Calculated properties

orthorhombic thallium erbium fluoride (TlErF4) [Cmcm]
functional: r2SCAN
hole effective mass along the a axis: 3.8 m0
hole effective mass along the c axis: 6.0 m0
hole effective mass along b: 14 m0

orthorhombic sodium osmium oxide (NaOsO3) [Pnma]
functional: r2SCAN
hole effective mass along b: 2.0 m0
hole effective mass along the c axis: 2.6 m0
hole effective mass along the a axis: 3.0 m0

tetragonal copper magnesium bromide (Cu2MgBr4) [I-42m]
functional: r²SCAN+rVV10
m_h* (ab plane): 2.2 m0
hole effective mass along the c axis: 6.1 m0

tetragonal ordered Rb2Se0.8S0.2 [I4/m]
functional: r²SCAN+rVV10
m_h* (ab plane): 6.7 m0
hole effective mass along the c axis: 5.4 m0

tetragonal potassium magnesium chloride (K2MgCl4) [I4/mmm]
functional: r²SCAN+rVV10
m_h* (ab plane): 4.3 m0
hole effective mass along the c axis: 1.8 m0

rhombohedral cesium mercury gallium bromide (CsHgGa2Br8) [R-3]
functional: r²SCAN+rVV10
m_h* (ab plane): 4.8 m0

monoclinic C18H20N6O10 [C2]
functional: r²SCAN+rVV10
hole band mass in a direction inclined at 13° to [100]: 1.1 m0
hole effective mass along b: 5.5 m0
hole effective mass m_h* at 13° from the (001) normal: 12 m0

monoclinic thallium barium sulfide (Tl2Ba2S3) [C2/m]
functional: r²SCAN+rVV10
hole effective mass at 11 degrees from the direction perpendicular to the bc plane: 0.36 m0
hole effective mass along b: 0.53 m0
hole effective mass at 11 degrees from the crystallographic c direction: 2.1 m0

CsNa2BiCl6 [R3]
functional: r²SCAN+rVV10
m_h* (ab plane): 8.5 m0
hole effective mass along the c axis: 8.8 m0

monoclinic silver tantalum oxide (AgTa2O6) [C2/m]
functional: r2SCAN
hole effective mass at 6 degrees from the crystallographic c direction: 0.49 m0
hole effective mass at 6 degrees from the direction perpendicular to the bc plane: 2.5 m0
hole effective mass along b: 24 m0

AcGaTiO5 [C2/c]
functional: r2SCAN
hole eff. mass (7° from [101]): 1.7 m0
hole eff. mass (2° from [10−1]): 3.8 m0
hole effective mass along b: 7.0 m0

triclinic Rb4CdSi2O7 [P-1]
functional: r2SCAN
hole eff. mass (4° from [011]): 4.6 m0
hole effective mass at 20 degrees from the direction perpendicular to the bc plane: 15 m0

orthorhombic lithium magnesium mercury fluoride (LiMg2HgF8) [Cmmm]
functional: r2SCAN
hole effective mass along b: 0.59 m0
hole effective mass along the a axis: 19 m0
hole effective mass along the c axis: 34 m0

triclinic KCo(SO4)2 [P-1]
functional: r²SCAN+U
hole effective mass at 29 degrees from the direction perpendicular to the bc plane: 4.6 m0
hole eff. mass (11° from [1−1−1]): 6.4 m0
effective mass of holes at 8° to the b-axis: 8.9 m0

monoclinic V3O4F2 [P2_1]
functional: r²SCAN+U
hole effective mass along b: 6.2 m0
effective hole mass m_h parallel to [10−1]: 6.3 m0
hole eff. mass (17° from [101]): 22 m0

monoclinic strontium cobalt rhodium oxide (Sr3Co2RhO9) [C2]
functional: r²SCAN+U
hole band mass in a direction inclined at 3° to [100]: 4.3 m0
hole effective mass along b: 4.8 m0
hole effective mass m_h* at 3° from the (001) normal: 14 m0

triclinic C10H28Cl4N4O4 [P-1]
functional: r²SCAN+rVV10
hole eff. mass (8° from [110]): 4.7 m0
hole eff. mass (17° from [01−1]): 15 m0
hole eff. mass (12° from [10−1]): 25 m0

tetragonal La2Zr2O5Te2 [I4/mmm]
functional: r²SCAN+rVV10
m_h* (ab plane): 0.38 m0

monoclinic C9H16N2O7S [P2_1]
functional: r²SCAN+rVV10
hole effective mass along the a axis: 3.7 m0
hole effective mass along b: 6.8 m0

hexagonal SrH2 (strontium dihydride) [P6_3/mmc]
functional: r2SCAN
m_h* (ab plane): 0.25 m0
hole effective mass along the c axis: 3.3 m0

tetragonal KAgF4 (potassium tetrafluoroargentate) [I4/mcm]
functional: r2SCAN
m_h* (ab plane): 3.7 m0
hole effective mass along the c axis: 14 m0

9R-caesium nickel fluoride
functional: r²SCAN+U
m_h* (ab plane): 34 m0

orthorhombic strontium yttrium telluride (SrY2Te4) [Pnma]
functional: r²SCAN+rVV10
hole effective mass along the a axis: 0.27 m0
hole effective mass along the c axis: 0.88 m0
hole effective mass along b: 1.6 m0

triclinic C32H16I2N8Sn [P-1]
functional: r²SCAN+rVV10
hole eff. mass (8° from [110]): 4.0 m0
hole eff. mass (11° from [10−1]): 7.8 m0

rhombohedral cesium dysprosium hafnium sulfide (Cs3Dy3HfS8) [R-3m]
functional: r²SCAN+rVV10
m_h* (ab plane): 0.60 m0
hole effective mass along the c axis: 13 m0

orthorhombic rubidium potassium hydride (RbK2H3) [Immm]
functional: r2SCAN
hole effective mass along b: 1.6 m0
hole effective mass along the c axis: 1.6 m0
hole effective mass along the a axis: 1.7 m0

orthorhombic BaAu2GeS4 [C222_1]
functional: r2SCAN
hole effective mass along the c axis: 0.43 m0
hole effective mass along b: 0.48 m0
hole effective mass along the a axis: 1.0 m0

tetragonal sodium bismuth copper oxide (NaBiCu2O4) [P4/nmm]
functional: r2SCAN
m_h* (ab plane): 0.48 m0

tetragonal LaZnSbO [P4/nmm]
functional: r2SCAN
m_h* (ab plane): 0.25 m0
hole effective mass along the c axis: 1.8 m0

monoclinic strontium lanthanum uranium arsenide (Sr3La2UAs6) [C2/m]
functional: r²SCAN+rVV10
hole effective mass at 4 degrees from the direction perpendicular to the bc plane: 0.85 m0
hole effective mass along b: 1.5 m0
hole effective mass at 4 degrees from the crystallographic c direction: 2.1 m0

rhombohedral rubidium terbium telluride (RbTbTe2) [R-3m]
functional: r²SCAN+rVV10
m_h* (ab plane): 0.37 m0
hole effective mass along the c axis: 2.5 m0

monoclinic sodium nickel palladium oxide (Na2NiPd2O6) [C2/m]
functional: r²SCAN+U
hole band mass in a direction inclined at 9° to [100]: 5.9 m0
hole effective mass m_h* at 9° from the (001) normal: 20 m0
hole effective mass along b: 23 m0